We ran PBEsol on HSE06 geometries on the vacancy–beryllium complex (V<sub>C</sub>–Be<sub>C</sub>) in C in Fd-3m (-2 charge state, spin-1, near-C_3v symmetry) and found that its spin population summed over all Be atoms is 0.01 electrons and its spin population summed over all C atoms is 1.99 electrons.
We ran r²SCAN on HSE06 geometries on Be on Hf's site in monoclinic HfO2 in P21/c (charge -1, spin 1/2, about C1 symmetry) (remark: this charge is never the stable one) and found that its spin population summed over all Be atoms is 0.00 electrons, its spin population summed over all Hf atoms is -0.03 electrons and its spin population summed over all O atoms is 1.03 electrons.
When the indium–beryllium complex (In<sub>Ga</sub>–Be<sub>Ga</sub>) in α-GaN (spin-1/2 center with charge 0 and roughly C1 symmetry) is calculated with PBEsol on HSE06 geometries, the spin population summed over all Be atoms is 0.00 electrons, the spin population summed over all Ga atoms is 0.00 electrons, the spin population summed over all In atoms is 0.00 electrons and the spin population summed over all N atoms is 0.99 electrons.
We ran HSE06 on Be on Ga's site next to Ti on Ga's site in β-Ga2O3 in C2/m (charge +1, spin 1/2, on the Ga site with 4 O at a mean 1.84 Å and the Ga site with 6 O at a mean 2.00 Å, about Cs symmetry) and found that its spin population summed over all Be atoms is -0.01 electrons, its spin population summed over all Ga atoms is -0.01 electrons, its spin population summed over all O atoms is 1.02 electrons and its spin population summed over all Ti atoms is 0.00 electrons.
When the fluorine–beryllium complex (F<sub>C</sub>–Be<sub>Si</sub>) in 4H-SiC (4H host, Si-sublattice h site and C-sublattice k site, 0 charge state, spin-1/2, near-C1 symmetry) is calculated with r²SCAN on HSE06 geometries (remark: this charge is never the stable one), the spin population summed over all Be atoms is 0.02 electrons, the spin population summed over all C atoms is 0.19 electrons, the spin population summed over all F atoms is 0.11 electrons and the spin population summed over all Si atoms is 0.68 electrons.